Q: What does r²SCAN give for Hf2Nb2Al3 (space group P6/mmm) (on the lattice of Hf2Zr2Al3)?
A: The intrinsic resistivity at 300 K is 79.9 uOhm cm.

Q: What does r²SCAN give for post-perovskite MgGeO3 (space group Cmcm) (+1% biaxial strain in the (010) plane)?
A: The unit cell dimension a is 2.838 Å, the cell length b is 9.303 Å, the cell parameter along the c axis is 7.000 Å, the ρ is 5.210 g cm⁻³, the average nearest-neighbour interatomic distance is 1.937 Å and the minimum first-shell distance around Ge is 1.912 Å.
Measurements on unstrained MgGeO3 (ilmenite, R-3) find a density of 4.97 g/cm³.